crystal, space group, system, method, remark, result
RaCu2GeSe2S2, P3_121, -, r2SCAN meta-GGA, -, shear modulus of elasticity 29 GPa; E 74 GPa
ScTi8N11, C2/m, He interstitial defect, r2SCAN meta-GGA, -, binding energy of a single interstitial He atom -0.79 eV; volume change on inserting one He atom 4.0 Å^3; difference in total cell magnetic moment (with minus without one interstitial He atom) 0.00 μ_B
Sc3SiS2, Immm, -, r2SCAN meta-GGA, -, volume 18.7 Å^3/atom
Ba4PtCu3, Amm2, -, r2SCAN meta-GGA, -, ρ 6.10 g/cm³; decomposition energy (negative if stable) 76 meV/atom; atomization energy per atom 3.42 eV per atom; density of states at the Fermi energy 0.72 per eV per atom
Bi12AuTa3O28, P1, (011) surface, r2SCAN meta-GGA, may be polar, surface energy per unit area 0.68 J/m^2
Mo3Te4, R-3, (10-11)-oriented surface, r2SCAN meta-GGA, -, work function φ 5.07 eV
La4Bi2Te3, P-3m1, -, r2SCAN+D4, -, shear modulus of elasticity 12 GPa; E 31 GPa
Rh4Ir2In3SbS4, P2, -, "the study of doping limits (r2SCAN, against HSE06's band edges)", -, p-type pinning energy relative to the VBM -0.50 eV; n-type doping limit (E_CBM − E_F) 0.58 eV